Q: What does SevenNet-0 (machine-learned potential) give for monoclinic GeN2OTi (space group Cc)?
A: The formation enthalpy is -1.24 eV atom⁻¹.